Cd4Zn2SeS3Te2 (space group C2)
functional: HSE06
shortest distance from Se to its first shell of neighbours: 2.514 Å
longest distance from Se to its first shell of neighbours: 2.652 Å

Zr2SSe2Te (space group #6)
functional: r²SCAN+D3(BJ)
shortest distance from Se to its first shell of neighbours: 2.671 Å
longest distance from Se to its first shell of neighbours: 2.711 Å

Pb3Sn3Se2Te4 (space group C2/m)
functional: r2SCAN
shortest distance from Se to its first shell of neighbours: 2.952 Å
longest distance from Se to its first shell of neighbours: 3.248 Å

Hf2Se3Te (space group Cm)
functional: r²SCAN+D3(BJ)
shortest distance from Se to its first shell of neighbours: 2.654 Å
longest distance from Se to its first shell of neighbours: 2.683 Å